Compound & Case & Method & Remark & Initial-state Zn 1s binding-energy shift (relative to its element's mean in the defect-free film) [eV] & Initial-state Zn 1s binding-energy shift (relative to the same atom without the defect) [eV] \\
\hline
amorphous form of InGaZnO$_4$ & Zn atom (bonded to 4 O; to 5 O without the defect; 2.67 Å from the defect) at an O vacancy (charge 0; the missing O was bonded to 2 Ga and 1 Zn; nearest metals Ga at 2.3 Å, Zn at 2.7 Å, Ga at 3.1 Å, Ga at 3.2 Å and Zn at 3.5 Å) & r²SCAN & not checked against measurements; a learned potential made the glass; includes a lasting rearrangement of the glass; with the core hole its sign may differ & -0.04 & -0.08 \\